Simulation summary

With HISS, we obtain for a Si_3≡C• defect near the interface of SiO$_2$ on the polar faces of 4H-SiC (0.8 Å into the 4H-SiC from interface 2, the C face, (000-1), of 4H-SiC against SiO2, total charge 0, reaction: C• + H2 → C-H + H) (remark: one path at one site in one model; the same calculation in HSE06 missed its lab check) an energy of the initial state relative to the neutral dangling bond alone and H2 in the gas of 0.64 eV, an energy of the transition state relative to the neutral dangling bond alone and H2 in the gas of 0.77 eV and a reaction energy from separated reactants to separated products of 0.05 eV. With HSE06 hybrid DFT, we obtain for a •Si≡O_3 centre near the Si(110)/SiO$_2$ interface (model 2) (3.5 Å into the amorphous SiO2 from interface 1, total charge 0, reaction: Si• + H2 → Si-H + H) (remark: one path at one site in one model; this method missed its lab check) an energy of the initial state relative to the neutral dangling bond alone and H2 in the gas of 0.13 eV, an energy of the transition state relative to the neutral dangling bond alone and H2 in the gas of 0.76 eV, an energy of the final state relative to the neutral dangling bond alone and H2 in the gas of 0.50 eV and a reaction energy from separated reactants to separated products of 0.42 eV.